Calculated properties

Compound	Symmetry	System	Method	Remark	Result
gas-phase dissociative electron attachment e⁻ + SiF(NMe2) → SiF⁻ + NMe2	-	-	B2GP-PLYP-D3(BJ)//ωB97X-D3(BJ)	not checked against measurements	reaction threshold energy from thermochemistry at 0 K 3.41 eV
wz-AlN:Sc (50 at.% of cations) with Sc in unbroken [0001] columns	-	Al24Sc24N48 cell at its equilibrium lattice parameters	HSE06	this method missed its lab check	calculated bandgap (counting any defect levels) 3.86 eV
dipalladium silicide (Pd2Si)	P-62m	Si_i defect, near-⟨001⟩ Si-Si split interstitial on the Si site	r2SCAN	the crystal distorts easily, so it may depend on the cell; may depend on the cell's size	ΔV_rel, 108-site supercell 15.3 Å3; Q_Bader(Si_i) 0.84 e
Mo3Al	Pm-3n	unsupported 0.43-nm-thick nanosheet with (100) faces, made, 3-layer slab, Al/Mo-terminated on both sides	r2SCAN	magnetic here, unlike the bulk, perhaps spuriously	relaxed interlayer spacing d_1,2 (layers numbered from the top) 1.172 Å; relaxed interlayer spacing d_2,3 (layers numbered from the top) 1.172 Å
formation of the Al(NH2)2⁺/NH2⁻ ion pair in electron collisions with free Al(NH2)3 molecules	-	-	CCSD(T)//ωB97X-D3(BJ)	not checked against measurements	reaction threshold energy from thermochemistry at 0 K 10.53 eV
aqueous conversion of [Ga(NH3)3(OH)(H2O)2]²⁺ (octahedral, singlet) to [Ga(NH3)3(OH)(H2O)]²⁺ (trigonal bipyramidal, singlet)	-	stoichiometry completed with H₂O(l)	PBE0-D3(BJ)/SMD//B3LYP-D4 with no outer waters	not checked against measurements	standard-state Gibbs free energy change (25 °C) -5.3 kJ/mol
an isolated pair of neutral Xe and La atoms	-	lowest electronic state found	scalar-relativistic r²SCAN	-	ε_HOMO(R = 2.4 Å) -2.58 eV; ε_HOMO(R = 2.6 Å) -2.69 eV; ε_HOMO(R = 2.8 Å) -2.79 eV; ε_HOMO(R = 3 Å) -2.58 eV; ε_HOMO(R = 3.25 Å) -2.67 eV; ε_HOMO(R = 3.5 Å) -2.76 eV
neutral Y atom interacting with a neutral Ir atom in vacuum	-	lowest-energy state found, separate α and β spatial orbitals	scalar-relativistic r²SCAN	-	net number of unpaired electrons at 1.6 Å 0.00; net number of unpaired electrons at 1.8 Å 0.00; net number of unpaired electrons at 2 Å 0.00
a-GaZnO (Ga:Zn = 1:1)	-	O atom (bonded to 1 Ga and 3 Zn; 3.53 Å from the defect) at interstitial H (charge -1; as a hydroxyl; nearest metals Zn at 2.5 Å, Ga at 2.6 Å, Zn at 2.6 Å, Zn at 2.6 Å and Zn at 2.6 Å)	HSE06 on r²SCAN geometries	such values missed their lab check; a learned potential made the glass; it may ionize in a larger cell; metals trap two of the electrons, and in HSE06 such forms are almost never as stable as charge +1; includes a lasting rearrangement of the glass	¹⁷O NMR quadrupolar coupling parameter C_Q 3.61 MHz
α-aluminum(III) oxide	R-3c	V_O-N_O, lowest formation energy configuration for each q	HSE06	the supercell may bias an open shell's anisotropy; not checked against measurements	formation energy sensitivity to equibiaxial tensile strain in the (001) plane for the defect with charge 0, ∂E_form/∂ε -61 meV/%; lowest slope of formation energy vs. tensile strain among defect orientations, uniaxial stress along [100], charge 0 -40 meV/%; maximum ∂E_form/∂ε over orientations, uniaxial tension along [100] with lateral relaxation, charge state 0 5 meV/%
gas-phase reaction CHCNH2 → CHCNH + H	-	-	ωB97M(2)//PBE0-D3(BJ)	-	enthalpy of reaction at 298 K 364.9 kJ/mol
gaseous TaO(NH2)3	-	name: triamidooxotantalum	ωB97M-V//ωB97X-D3(BJ)	-	N 2p component of the MO emptied upon vertical ionization 99 %; root-mean-square (RMS) radius of the orbital from which the electron is removed in vertical ionization 2.1 Å